Task: estimate the harmonic transition-state theory on r²SCAN+rVV10//rev-vdW-DF2 result for the N2H4* → 2 NH2* step on Ru(0001) bearing an adlayer of 2.9 CH2CHCH2/nm² (simulation cell of 1.02 nm² in the surface plane) (remark: the same calculation in rev-vdW-DF2 missed its lab check on clean surfaces' barriers; any barrier to entering the layer is left out).
Answer: log10 of the reaction probability per collision from the gas (300 °C, if the layer doesn't block it) 0.0

Task: estimate the harmonic transition-state theory on optB88-vdW//rev-vdW-DF2 result for the step CH3OH* → CH2OH* + H* on hfac-precovered Ir(111) (1.9 hfac/nm²) (1.61 nm² cell, hfac: hexafluoroacetylacetonate) (remark: the same calculation in rev-vdW-DF2 missed its lab check on clean surfaces' barriers; any barrier to entering the layer is left out).
Answer: log10 of the reaction probability per collision from the gas (300 °C, if the layer doesn't block it) -4.4

Task: estimate the harmonic transition-state theory on optB88-vdW//rev-vdW-DF2 result for the elementary step Rh(hfac)(CO)2* → Rh(hfac)(CO)* + CO* on O-precovered Rh(111) (7.6 O/nm²) (1.57 nm² cell, hfac: hexafluoroacetylacetonate) (remark: the same calculation in rev-vdW-DF2 missed its lab check on clean surfaces' barriers; the layer has a lower arrangement that the search missed; the layer rearranges into a higher form than its reference, and a lower one may exist; the search may have missed a lower arrangement of the layer; may be too fast, as any rise to the separated fragments isn't counted).
Answer: log10 of the reaction probability per collision from the gas (300 °C, if the layer doesn't block it) 0.0

Task: estimate the harmonic transition-state theory on optB88-vdW//rev-vdW-DF2 result for the reaction Mo(N(CH3)2)4* → Mo(CH3NCH2)(N(CH3)2)3* + H* on Mo(110) precovered with 9.1 CO per nm² (simulation cell of 1.75 nm² in the surface plane) (remark: the same calculation in rev-vdW-DF2 missed its lab check on clean surfaces' barriers; any barrier to entering the layer is left out; may be too fast, as any rise to the separated fragments isn't counted).
Answer: log10 of the reaction probability per collision from the gas (300 °C, if the layer doesn't block it) 0.0